Ti3Fe3AsP2 [P-62m] / DFT (r2SCAN) / density 6.619 g cm⁻³ / average nearest-neighbour interatomic distance 2.367 Å / lattice constant a 5.950 Å / c 3.666 Å / mean P–neighbor distance (9 nearest neighbors) 2.449 Å / mean As–neighbor distance (9 nearest neighbors) 2.442 Å
Mo3Se2S2Te2 [Cm] / r2SCAN+rVV10 / density 6.616 g cm⁻³ / average nearest-neighbour interatomic distance 2.505 Å / lattice constant a 13.41 Å / unit cell dimension b 3.340 Å / c 10.19 Å / lattice parameter β (conventional cell) 122.7 deg
Y2Pt2GaSn2 [P1] / DFT (r2SCAN) / density 9.803 g cm⁻³ / average nearest-neighbour interatomic distance 2.753 Å / mean Ga–neighbor distance (6 nearest neighbors) 2.786 Å / mean Sn–neighbor distance (6 nearest neighbors) 2.869 Å
Cs2Ru4As3P [Amm2] / DFT (r2SCAN) / density 6.352 g cm⁻³ / average nearest-neighbour interatomic distance 2.601 Å / lattice constant a 5.802 Å / unit cell dimension b 5.801 Å / c 14.38 Å / mean As–neighbor distance (4 nearest neighbors) 2.416 Å
Pt2Fe3Si2 [C2/m] / DFT (r2SCAN) / density 11.15 g cm⁻³ / average nearest-neighbour interatomic distance 2.426 Å / lattice constant a 8.082 Å / unit cell dimension b 3.814 Å / c 6.206 Å / lattice parameter β (conventional cell) 107.1 deg
Cu2ZnGeTe2Se2 [Fmm2] / DFT (r2SCAN) / density 5.757 g cm⁻³ / average nearest-neighbour interatomic distance 2.465 Å / lattice constant a 8.175 Å / unit cell dimension b 8.277 Å / c 11.56 Å / mean Te–neighbor distance (4 nearest neighbors) 2.582 Å
Mn3Al3SiGe2 [Fmm2] / DFT (r2SCAN) / density 6.208 g cm⁻³ / average nearest-neighbour interatomic distance 2.471 Å / lattice constant a 4.333 Å / unit cell dimension b 13.00 Å / c 7.961 Å / mean Si–neighbor distance (14 nearest neighbors) 2.702 Å
Ta2V4RhNi [Pm] / DFT (r2SCAN) / density 10.62 g cm⁻³ / average nearest-neighbour interatomic distance 2.471 Å / lattice constant a 4.851 Å / unit cell dimension b 4.806 Å / c 4.878 Å / lattice parameter β (conventional cell) 90.29 deg
TiBrCl [Cm] / HSE06+D3 / density 4.304 g cm⁻³ / average nearest-neighbour interatomic distance 2.484 Å / lattice constant a 5.733 Å / unit cell dimension b 9.925 Å / c 6.858 Å / lattice parameter β (conventional cell) 104.5 deg
Li4Y3LuPt4Ge4 [P-43m] / hybrid DFT (HSE06) / density 9.446 g cm⁻³ / average nearest-neighbour interatomic distance 2.786 Å / lattice constant a 6.470 Å / mean Lu–neighbor distance (8 nearest neighbors) 2.772 Å / mean Y–neighbor distance (8 nearest neighbors) 2.811 Å
As (arsenic) [P2_1/c] / r2SCAN+D3(BJ) / density 5.321 g cm⁻³ / average nearest-neighbour interatomic distance 2.470 Å / mean As–neighbor distance (3 nearest neighbors) 2.470 Å [lab value: As (rhombohedral, R-3m): density 5780 kg/m³, or 5.78 g/cm³]
LaY3LuP5 [Cm] / DFT (r2SCAN) / density 5.179 g cm⁻³ / average nearest-neighbour interatomic distance 2.815 Å / lattice constant a 12.81 Å / unit cell dimension b 5.746 Å / c 9.058 Å / lattice parameter β (conventional cell) 135.0 deg
Mg4SnGeO8 [F-43m] / hybrid DFT (HSE06) / density 4.641 g cm⁻³ / average nearest-neighbour interatomic distance 1.914 Å / lattice constant a 8.416 Å / mean Ge–neighbor distance (4 nearest neighbors) 1.797 Å / mean Sn–neighbor distance (4 nearest neighbors) 1.942 Å
W6S8TeSe3 [Cm] / rev-vdW-DF2 / density 8.042 g cm⁻³ / average nearest-neighbour interatomic distance 2.471 Å / lattice constant a 39.86 Å / unit cell dimension b 3.229 Å / c 5.585 Å / lattice parameter β (conventional cell) 98.03 deg
HfSi3Ge3C7 [Cm] / DFT (r2SCAN) / density 5.698 g cm⁻³ / average nearest-neighbour interatomic distance 1.925 Å / lattice constant a 23.38 Å / unit cell dimension b 3.201 Å / c 4.482 Å / lattice parameter β (conventional cell) 101.0 deg
TlHgInBr6 [P312] / DFT (r2SCAN) / density 5.218 g cm⁻³ / average nearest-neighbour interatomic distance 2.785 Å / lattice constant a 7.138 Å / mean Br–neighbor distance (2 nearest neighbors) 2.767 Å
Sc8Pd4AgHgIn2 [P2/m] / DFT-PBEsol / density 7.165 g cm⁻³ / average nearest-neighbour interatomic distance 2.869 Å / lattice constant a 8.275 Å / unit cell dimension b 4.751 Å / c 8.291 Å / lattice parameter β (conventional cell) 109.8 deg
SbP3S6 [Pmc2_1] / r2SCAN+D3(BJ) / density 3.130 g cm⁻³ / average nearest-neighbour interatomic distance 2.205 Å / lattice constant a 3.439 Å / unit cell dimension b 11.17 Å / c 11.24 Å / mean Sb–neighbor distance (3 nearest neighbors) 2.612 Å
Ti3Co2Ni2Zn [Cm] / DFT-PBEsol / density 7.399 g cm⁻³ / average nearest-neighbour interatomic distance 2.466 Å / mean Co–neighbor distance (8 nearest neighbors) 2.533 Å / mean Ni–neighbor distance (8 nearest neighbors) 2.533 Å
Nb2VO6 [C2/m] / hybrid DFT (HSE06) / density 4.912 g cm⁻³ / average nearest-neighbour interatomic distance 1.876 Å / lattice constant a 9.859 Å / unit cell dimension b 3.719 Å / c 6.824 Å / lattice parameter β (conventional cell) 116.0 deg
Sr2Cu2In2Se3S3 [Cm] / DFT (r2SCAN) / density 5.351 g cm⁻³ / average nearest-neighbour interatomic distance 2.534 Å / lattice constant a 12.97 Å / unit cell dimension b 3.960 Å / c 10.46 Å / lattice parameter β (conventional cell) 91.48 deg
BaSrCoVO6 [F-43m] / DFT-PBEsol / density 6.426 g cm⁻³ / average nearest-neighbour interatomic distance 2.059 Å / lattice constant a 7.636 Å / mean Sr–neighbor distance (12 nearest neighbors) 2.700 Å / mean Ba–neighbor distance (12 nearest neighbors) 2.700 Å
CaCu2O2 [I41/amd] / hybrid DFT (HSE06) / density 4.950 g cm⁻³ / average nearest-neighbour interatomic distance 1.936 Å / lattice constant a 5.300 Å / c 9.515 Å / mean Ca–neighbor distance (6 nearest neighbors) 2.526 Å
InFe2Co9N3 [P-3m1] / DFT (r2SCAN) / density 8.342 g cm⁻³ / average nearest-neighbour interatomic distance 2.022 Å / lattice constant a 5.323 Å / c 6.481 Å / mean Fe–neighbor distance (12 nearest neighbors) 2.637 Å / mean In–neighbor distance (12 nearest neighbors) 2.696 Å
TiV3C2AsP [Cm] / DFT (r2SCAN) / density 5.849 g cm⁻³ / average nearest-neighbour interatomic distance 2.172 Å / lattice constant a 23.00 Å / unit cell dimension b 3.112 Å / c 5.397 Å / lattice parameter β (conventional cell) 103.6 deg
Pt12Al3Ga [P-42m] / DFT (r2SCAN) / density 17.44 g cm⁻³ / average nearest-neighbour interatomic distance 2.597 Å / lattice constant a 5.486 Å / c 7.884 Å / mean Al–neighbor distance (12 nearest neighbors) 2.762 Å / mean Ga–neighbor distance (12 nearest neighbors) 2.771 Å
Cd8SeTe7 [Pmm2] / DFT (r2SCAN) / density 5.644 g cm⁻³ / average nearest-neighbour interatomic distance 2.794 Å / lattice constant a 4.604 Å / unit cell dimension b 9.211 Å / c 12.98 Å / mean Cd–neighbor distance (4 nearest neighbors) 2.818 Å
Hf4Cu3AgGe8 [I-42m] / DFT (r2SCAN) / density 10.04 g cm⁻³ / average nearest-neighbour interatomic distance 2.615 Å / lattice constant a 5.348 Å / c 18.44 Å / mean Cu–neighbor distance (8 nearest neighbors) 2.600 Å / mean Ag–neighbor distance (8 nearest neighbors) 2.629 Å
Cs2AgAuCl6 [I4/mmm] / hybrid DFT (HSE06) / density 4.082 g cm⁻³ / average nearest-neighbour interatomic distance 2.618 Å / lattice constant a 7.463 Å / c 11.44 Å [lab value: a = 7.38, c = 11.01 Å (tetragonal perovskite superlattice)]
Mn8Co3NiAl4 [P-43m] / DFT-PBEsol (remark: doubtful) / density 7.181 g cm⁻³ / average nearest-neighbour interatomic distance 2.443 Å / lattice constant a 5.657 Å / mean Co–neighbor distance (8 nearest neighbors) 2.446 Å / mean Ni–neighbor distance (8 nearest neighbors) 2.460 Å
HfTiSnSe6 [Cm] / HSE06+D3 / density 6.018 g cm⁻³ / average nearest-neighbour interatomic distance 2.592 Å / lattice constant a 14.25 Å / unit cell dimension b 3.698 Å / c 8.965 Å / lattice parameter β (conventional cell) 106.9 deg
LuY2Fe3Co6 [R-3m] / DFT (r2SCAN) / density 8.224 g cm⁻³ / average nearest-neighbour interatomic distance 2.543 Å / lattice constant a 5.099 Å / c 23.52 Å / mean Fe–neighbor distance (6 nearest neighbors) 2.437 Å / mean Co–neighbor distance (6 nearest neighbors) 2.493 Å